Within GGA-PBEsol, tungsten on the titanium site (WTi) in Ti-Mn-Co compound Ti₂MnCo (space group Fm3̄m) (1 in every 16 substituted) is found to have a ΔE_sub of 1.0 eV.